{"compound": "ZnMnO(PO4)", "space_group": "C2/c", "method": "r2SCAN+U", "V/N [Å^3/atom]": 11.3}
{"compound": "4H-barium manganese trioxide", "method": "HSE06", "calculated direct band gap [eV]": 3.42}